Compound	System	Method	Remark	Result
clean NiAl(110) slab	Cl atom (bonded to W) of intact adsorbed WCl5, 1.08 nm⁻² coverage	RPBE ΔSCF on r2SCAN+rVV10 geometries	its lab check passed, but had no case like this; a charge-transfer final state, so the main line may lie higher	Fermi-referenced Cl 2p3/2 XPS binding energy calibrated to a single measured peak 197.19 eV
(0001) surface of β-Si3N4 with NH2 and NH coverages of 6.0 and 6.0 nm⁻²	Cl atom (bonded to Ta; accepting an H bond from N; one of 4 alike) of intact adsorbed TaCl5, 0.67 nm⁻² coverage	r2SCAN ΔSCF on r2SCAN+rVV10 geometries	its lab check passed, but had no case like this; a bond of the surface opens	Cl 2p3/2 core-electron binding energy (CEBE) from the adsorbate-free substrate's vacuum level on a scale anchored to one measured line 202.00 eV